Computed values

V5CrPd2 [P-4m2]
functional: PBEsol
computed band gap: 0.00 eV

D022 niobium trialuminide, Na replacing Al (site 2 of 2), 6.67% Na
functional: HSE06
density of states within about 0.4 eV of the Fermi energy: 0.299 states/eV per atom

RhIrMnHf [F-43m]
functional: LDA
density of states within about 0.2 eV of the Fermi energy: 0.353 states/eV per atom
average electron speed at the Fermi level: 3.864 10⁵ m/s
near-E_F spin polarization: -43.51 %
largest local spin magnetic moment μ_spin: 3.695 μ_B

GaHf₂N [P6₃/mmc], (10-10)-oriented surface, 5.5 Å film
functional: r2SCAN
density of states within about 0.2 eV of the Fermi energy: 0.389 states/eV per atom

Al₈Cu₂Ni₃Rh₃ [P4/mmm], neutral antisite Ni on the Cu sublattice, 32-atom cell
functional: HSEsol
density of states within about 0.4 eV of the Fermi energy: 0.288 states/eV per atom

kieserite-type H₂MnSeO₅, Bi replacing Mn, 1 in 4
functional: HSE12s
remark: not the ground state
computed HOMO-LUMO energy gap ΔE_HL: 2.032 eV
total spin magnetic moment of the cell: 16 μ_B
largest local spin magnetic moment μ_spin: 4.652 μ_B

Co₂IrW [Cmcm], (110)-oriented surface, 9.1 Å film
functional: r2SCAN
density of states within about 0.2 eV of the Fermi energy: 0.660 states/eV per atom
near-E_F spin polarization: -9.95 %
largest local spin magnetic moment μ_spin: 1.527 μ_B

Co₃Ta₂Si [P6₃/mmc], (10-10)-oriented surface, 12.5 Å film
functional: r2SCAN+rVV10
density of states within about 0.2 eV of the Fermi energy: 1.010 states/eV per atom